Simulation summary

## PbHfMg2 (P4/mmm)
PBEsol results
density of states within about 0.4 eV of the Fermi level: 0.504 states/eV per atom

## Hf5ScN6 (C2/m), V_N^{0} defect (site 1 of 2), pure-element reservoirs, 36-atom supercell
PBEsol results
remark: doubtful
formation energy: 3.54 eV